DFT results

[transition-state theory on RPBE-D3(0) on r2SCAN+rVV10 geometries] lone HCl molecule on substrate-free graphene with a C6 ring vacancy whose 6 perimeter carbon sites are occupied by nitrogen (remark: not checked against measurements; rough, by a factor of ten or more; no tunnelling): common logarithm of the passage rate in s⁻¹ through one opening from gas at 1 bar and 25 °C = -11.1, common logarithm of the passage rate in s⁻¹ through one opening from gas at 1 bar and 400 °C = -2.3